Compound & Space group & Case & Method & Remark & Result \\
\hline
iron dinitride (FeN2) & Pnnm & - & r2SCAN & - & mean Fe on-site force constant 301 N/m; mean N on-site force constant 353 N/m \\
AgHg2InS4 & I-42m & holes in the valence band & r²SCAN + spin-orbit coupling & The undoped crystal's own electrons and holes change the coefficient by 10 μV/K or more up to 10¹⁹ per cm³ at 600 K and up to 10²⁰ at 900 K, and the second set's often at heavier doping and lower temperature too. Those values, of which some even have their sign reversed, hang on the gap, and on giving electrons and holes the same relaxation time. r2SCAN usually makes a gap too narrow. HSE06 gives these bands a gap of 0.90 eV & maximum S²σ/τ at room temperature 12 ×10¹⁰ W/(m K² s); maximum S²σ/τ at 600 K 34 ×10¹⁰ W/(m K² s); maximum S²σ/τ at 900 K 55 ×10¹⁰ W/(m K² s) \\